Calculated properties

Calculations on V_Ga in zinc-blende gallium arsenide (space group No. 216) (charge -1, spin 1, about C3v symmetry, nucleus: As with 3 Ga at 2.44 to 2.46 Å, with the most spin, mean of 3 alike) with DD-PBE0 on HSE06 geometries (remark: probably depends on the cell's size; the isotropic part lacks core polarization) yield an isotropic part of the ⁷⁵As hyperfine interaction of 160 MHz and an axial component T of the As-75 hyperfine tensor (A∥ = a_iso + 2T) of 48.8 MHz.